According to r2SCAN meta-GGA, MgGa2As2 (space group R-3m, rhombohedral) has a lowest formation energy of an A_B + B_A antisite defect pair of 1.30 eV.
According to r2SCAN meta-GGA, Mn9FeCo8Al18 (space group C2/m, monoclinic) has a mass density of 5.61 g/cc, an E_compound − E_competing phases of 25 meV atom⁻¹, a crystal binding energy relative to isolated atoms of 4.17 eV per atom and a Fermi-level density of states of 0.33 per eV per atom.
At the r2SCAN meta-GGA level, the neutral point defect V_O in Ba2Nb5O9 (space group P4/mmm, tetragonal) (at the O-rich extreme) shows an energy of formation of 6.43 eV.
At the r2SCAN meta-GGA level, the (10-11) face of Ta2V3Os (space group P6_3/mmc, hexagonal) shows a γ_surf of 3.28 J/m2.